First-principles data

crystal & case & theory & ionization potential (IP) [eV] \\
\hline
CuPt-ordered InAlP$_2$ & (11$\bar{2}$0) slab, 4.0 Å thick film & r2SCAN+SOC & 5.99 \\